Calculated properties

formula  case  theory  remark  linear strain dependence of the formation energy under in-plane biaxial tension on (001), defect charge -3, Fermi level pinned at the valence band edge [meV/%]  slope of defect formation energy vs. tensile strain, uniaxial stress along [100], charge -3, Fermi level at the valence band edge [meV/%]
baddeleyite-type HfO<sub>2</sub>  Ti–Y complex (Ti<sub>Hf</sub>–Y<sub>Hf</sub>), in its lowest form at each charge  DD-r²SCAN  the pair may not be bound; the supercell may bias an open shell's anisotropy; not checked against measurements  -279  -215